Ca2LaSnN (P4/mmm) was studied in r2SCAN, where its bulk modulus equals 66 GPa.